First-principles data

## α-CsCl (#221)
r2SCAN+rVV10 results
magnetic moment per atom: 0.00 Bohr magnetons per atom

## CoMnO$_3$(OH) (#6)
r2SCAN+U results
magnetic moment per atom: 0.00 Bohr magnetons per atom